Simulation summary

In3AlB2N6 (space group #38) | DFT (LDA) (remark: doubtful: it includes the strain energy of another functional's geometry) | energy of formation: -0.33 eV/atom
rock-salt InSb (space group #225), uniaxially strained by -1% along [111] | DFT-PBEsol | energy relative to the unstrained cell: -0.048 meV/atom | uniaxial stress, positive in tension: -0.101 GPa
SrGeTeS6 (space group P-31c) | PET-OMAD-S (machine-learned potential) | energy of formation: -0.40 eV/atom
In2GaAs3 (space group #156) | DFT-PBEsol | volume: 26.4 Å³/atom
ZrPt (space group #221) | DFT-r2SCAN | density of states within about 0.2 eV of the Fermi level: 0.917 states/eV per atom
InGaAlP3 (space group Cm), +1.6% biaxial strain in the (100) plane | rev-vdW-DF2 | mean electron mass: 0.11 m_e
B3NPAs (space group #8) | DFT-PBEsol | volume: 10.3 Å³/atom
CsAgO (space group #139) | SevenNet-0 (machine-learned potential) | energy of formation: -0.80 eV/atom
Pb3Zr2TiO9 (space group #38), biaxially strained by -3% in the (100) plane | DFT-r2SCAN | energy relative to the unstrained cell: 19.20 meV/atom | mean in-plane stress, positive in tension: -8.065 GPa
AuAg2Bi (space group #187) | DFT-PBE (remark: doubtful) | mean Fermi velocity: 9.532 10⁵ m/s
KBiTi2O6 (space group Fm-3m), at 6 GPa | GLLB-SC | calculated smallest direct gap: 4.225 eV; vs measured: K0.5Bi0.5TiO3 (alloy, P4mm) at ambient pressure: optical gap = 3.01 eV (ceramic, direct-gap Tauc plot, UV-visible Tauc plot)
HgTi3 (space group Pm-3m) | SCAN | density of states within about 0.2 eV of the Fermi level: 1.251 states/eV per atom